{"formula": "polar dissociation of an isolated MoH2F3 molecule to MoHF3⁺ and H⁻ by electron impact", "xc": "CCSD(T)//ωB97X-D3(BJ)", "remark": "not checked against measurements", "thermochemical reaction threshold ΔE(0 K) [eV]": 10.59}
{"formula": "the gas-phase dissociative electron attachment e⁻ + TaF3Cl → TaF2Cl + F⁻", "xc": "r²SCAN-D4//ωB97X-D3(BJ)", "remark": "not checked against measurements", "thermochemical reaction threshold ΔE(0 K) [eV]": 2.68}
{"formula": "gas-phase dissociative electron attachment e⁻ + Si(OH)(OtBu) → Si(OtBu)⁻ + OH", "xc": "ωB97M-V//ωB97X-D3(BJ)", "remark": "not checked against measurements", "thermochemical reaction threshold ΔE(0 K) [eV]": 5.06}
{"formula": "the gas-phase dissociative electron attachment e⁻ + FeI → Fe + I⁻", "xc": "r²SCAN-D4//ωB97X-D3(BJ)", "remark": "not checked against measurements; a ground state's spin is unsure", "thermochemical reaction threshold ΔE(0 K) [eV]": -0.42}
{"formula": "dissociative electron attachment to gas-phase MoSF4 yielding MoSF3⁻ + F", "xc": "r²SCAN-D4//ωB97X-D3(BJ)", "remark": "not checked against measurements", "thermochemical reaction threshold ΔE(0 K) [eV]": 2.34}
{"formula": "the gas-phase dissociative electron attachment e⁻ + Zn(OiPr)2 → Zn(OiPr) + OiPr⁻", "xc": "ωB97M-V//ωB97X-D3(BJ)", "remark": "not checked against measurements", "thermochemical reaction threshold ΔE(0 K) [eV]": 1.92}
{"formula": "gas-phase dissociative ionization e⁻ + MeSO3H → CH2SO2OH⁺ (as loosely held pieces) + H + 2 e⁻", "case": "parent molecule: methanesulfonic acid", "xc": "r²SCAN-D4//ωB97X-D3(BJ)", "remark": "not checked against measurements; DFT may falsely share the charge between the ion's pieces", "thermochemical reaction threshold ΔE(0 K) [eV]": 11.37}
{"formula": "gas-phase dissociative electron attachment e⁻ + AsH2(OSiMe3) → AsH2 + OSiMe3⁻", "xc": "CCSD(T)//ωB97X-D3(BJ)", "remark": "not checked against measurements", "thermochemical reaction threshold ΔE(0 K) [eV]": 0.45}
{"formula": "gas-phase EI fragmentation pathway WH4 + e⁻ → WH3 + H⁺ + 2e⁻", "xc": "CCSD(T)//ωB97X-D3(BJ)", "remark": "not checked against measurements", "thermochemical reaction threshold ΔE(0 K) [eV]": 16.51}
{"formula": "gas-phase dissociative ionization e⁻ + AlCl2(OEt) → AlCl(OEt) + Cl⁺ + 2 e⁻", "xc": "B2GP-PLYP-D3(BJ)//ωB97X-D3(BJ)", "remark": "not checked against measurements", "thermochemical reaction threshold ΔE(0 K) [eV]": 17.86}
{"formula": "production of OH⁻ plus Ge(OH)3 by dissociative attachment of a free electron to vapor-phase Ge(OH)4", "xc": "PBE0-D3(BJ)//ωB97X-D3(BJ)", "remark": "not checked against measurements", "thermochemical reaction threshold ΔE(0 K) [eV]": 2.71}
{"formula": "the gas-phase ion-pair formation e⁻ + Pd(CO)3 → Pd(CO)2⁻ + CO⁺ + e⁻", "xc": "B2GP-PLYP-D3(BJ)//ωB97X-D3(BJ)", "remark": "not checked against measurements", "thermochemical reaction threshold ΔE(0 K) [eV]": 14.33}
{"formula": "polar dissociation of an isolated BiH3 molecule to BiH2⁺ and H⁻ by electron impact", "xc": "CCSD(T)//ωB97X-D3(BJ)", "remark": "not checked against measurements", "thermochemical reaction threshold ΔE(0 K) [eV]": 9.85}
{"formula": "the gas-phase dissociative electron attachment e⁻ + MoOCl(NEtMe) → MoO(NEtMe) + Cl⁻", "xc": "B2GP-PLYP-D3(BJ)//ωB97X-D3(BJ)", "remark": "not checked against measurements; a ground state's spin is unsure", "thermochemical reaction threshold ΔE(0 K) [eV]": 0.98}
{"formula": "gas-phase dissociative ionization e⁻ + VO(OMe)3 → VO(OMe)2⁺ + OCH3 + 2 e⁻", "xc": "PBE0-D3(BJ)//ωB97X-D3(BJ)", "remark": "not checked against measurements", "thermochemical reaction threshold ΔE(0 K) [eV]": 11.57}
{"formula": "gas-phase dissociative electron attachment e⁻ + GeCl2(OiPr) → GeCl(OiPr)⁻ + Cl", "xc": "B2GP-PLYP-D3(BJ)//ωB97X-D3(BJ)", "remark": "not checked against measurements", "thermochemical reaction threshold ΔE(0 K) [eV]": 1.05}